Simulation summary

DFT-PBE predicts that the (11-20) face of CuAgCl2 in P3m1 (3.9-Å-thick slab) has an average nearest-neighbor distance of 2.286 Å, an extent of the slab's atomic coordinates along the surface normal of 2.658 Å and a shortest interatomic contact of 2.213 Å.

PBE+D3(BJ) predicts that an atomically thin sheet of ordered HfSe0.75S1.25 in Cm (1 monolayer) has an average nearest-neighbor distance of 2.574 Å, a thickness between the outermost atoms of 3.265 Å, an a of 7.329 Å and a b-axis lattice constant of 12.69 Å.

DFT-PBEsol gives the (110) face of orthorhombic tridymite (SiO2) in C222_1 (13.1-Å-thick slab) an average nearest-neighbor distance of 1.589 Å, an extent of the slab's atomic coordinates along the surface normal of 11.52 Å and a shortest interatomic contact of 1.533 Å.

DFT-PBEsol gives the (110) face of PtPdS2 in Pmm2 (6.0-Å-thick slab) an average nearest-neighbor distance of 2.250 Å, an extent of the slab's atomic coordinates along the surface normal of 4.443 Å and a shortest interatomic contact of 2.225 Å.

DFT-PBEsol predicts that the (010) face of NiCoGeSi in Pmc2_1 (17.5-Å-thick slab) has an average nearest-neighbor distance of 2.271 Å, an extent of the slab's atomic coordinates along the surface normal of 16.17 Å and a shortest interatomic contact of 2.218 Å.

DFT-PBEsol predicts that the (001) face of ZrGeSi in C2/c (4.5-Å-thick slab) has an average nearest-neighbor distance of 2.551 Å, an extent of the slab's atomic coordinates along the surface normal of 2.362 Å and a shortest interatomic contact of 2.404 Å.

DFT-PBEsol gives the (110) face of Ag3Br2I in I4/mmm (11.6-Å-thick slab) an average nearest-neighbor distance of 2.811 Å, an extent of the slab's atomic coordinates along the surface normal of 9.364 Å and a shortest interatomic contact of 2.758 Å.

DFT-r2SCAN gives the (001) face of AlPt2Mg in P2_1 (10.0-Å-thick slab) an average nearest-neighbor distance of 2.556 Å, an extent of the slab's atomic coordinates along the surface normal of 8.605 Å and a shortest interatomic contact of 2.462 Å.

DFT (LDA) gives the (110) face of Al2CuAg in P4mm (4.0-Å-thick slab) an average nearest-neighbor distance of 2.566 Å, an extent of the slab's atomic coordinates along the surface normal of 2.117 Å and a shortest interatomic contact of 2.448 Å.

DFT-PBEsol predicts that the (11-20) face of ZnMg2O3 in P-3m1 (9.0-Å-thick slab) has an average nearest-neighbor distance of 2.032 Å, an extent of the slab's atomic coordinates along the surface normal of 7.423 Å and a shortest interatomic contact of 1.984 Å.

DFT-PBE predicts that the (010) face of WGeSi in Cmmm (16.2-Å-thick slab) has an average nearest-neighbor distance of 2.612 Å, an extent of the slab's atomic coordinates along the surface normal of 15.44 Å and a shortest interatomic contact of 2.433 Å.

DFT-PBEsol gives the (11-20) face of ordered GaP0.5Sb0.5 in P3m1 (4.1-Å-thick slab) an average nearest-neighbor distance of 2.369 Å, an extent of the slab's atomic coordinates along the surface normal of 2.958 Å and a shortest interatomic contact of 2.292 Å.

DFT-PBEsol predicts that the (010) face of MoTiSi2 in P-6m2 (8.8-Å-thick slab) has an average nearest-neighbor distance of 2.504 Å, an extent of the slab's atomic coordinates along the surface normal of 7.274 Å and a shortest interatomic contact of 2.459 Å.

DFT-PBEsol predicts that the (001) surface of HfPtSi in Pnma (18.7 Å film) has an average nearest-neighbor distance of 2.543 Å, an extent of the slab's atomic coordinates along the surface normal of 17.39 Å and a shortest interatomic contact of 2.425 Å.

DFT-PBEsol gives the (001) face of pyrite-type OsSe2 (11.9-Å-thick slab) an average nearest-neighbor distance of 2.414 Å, an extent of the slab's atomic coordinates along the surface normal of 10.35 Å and a shortest interatomic contact of 2.340 Å.

DFT-PBE gives the (11-20) surface of CdZnSeTe in P3m1 (8.7 Å film) an average nearest-neighbor distance of 2.543 Å, an extent of the slab's atomic coordinates along the surface normal of 6.961 Å and a shortest interatomic contact of 2.403 Å.

DFT-PBE gives the (010) face of AlCuNi in Imm2 (9.8-Å-thick slab) an average nearest-neighbor distance of 2.478 Å, an extent of the slab's atomic coordinates along the surface normal of 8.269 Å and a shortest interatomic contact of 2.439 Å.

DFT-PBEsol gives the (001) face of Au4Pd in C2/m (6.0-Å-thick slab) an average nearest-neighbor distance of 2.760 Å, an extent of the slab's atomic coordinates along the surface normal of 4.549 Å and a shortest interatomic contact of 2.751 Å.

DFT-r2SCAN predicts that the (010) face of PbMgS2 in Pmmn (17.1-Å-thick slab) has an average nearest-neighbor distance of 2.616 Å, an extent of the slab's atomic coordinates along the surface normal of 14.55 Å and a shortest interatomic contact of 2.572 Å.

DFT-PBEsol gives the (11-20) surface of Ga2AlNP2 in P3m1 (5.5 Å film) an average nearest-neighbor distance of 2.122 Å, an extent of the slab's atomic coordinates along the surface normal of 4.342 Å and a shortest interatomic contact of 1.865 Å.

DFT-PBEsol predicts that an atomically thin sheet of ordered NbSTe0.25Se0.75 has an average nearest-neighbor distance of 2.510 Å, a thickness between the outermost atoms of 3.593 Å, an a of 6.753 Å, a b-axis lattice constant of 11.75 Å, a Se–neighbour distance averaged over the 3 closest atoms of 2.594 Å and a Te–neighbour distance averaged over the 3 closest atoms of 2.799 Å.

DFT-r2SCAN predicts that the (100) surface of PbSnSTe in Pmmn (8.7 Å film) has an average nearest-neighbor distance of 2.738 Å, an extent of the slab's atomic coordinates along the surface normal of 6.702 Å and a shortest interatomic contact of 2.609 Å.

DFT-PBE gives the (010) face of ordered Mg1.5Zn0.5In in P-62m (14.9-Å-thick slab) an average nearest-neighbor distance of 2.994 Å, an extent of the slab's atomic coordinates along the surface normal of 13.14 Å and a shortest interatomic contact of 2.909 Å.

DFT-r2SCAN gives the (110) surface of CuTlSe2 in I-42d (8.3 Å film) an average nearest-neighbor distance of 2.425 Å, an extent of the slab's atomic coordinates along the surface normal of 6.590 Å and a shortest interatomic contact of 2.305 Å.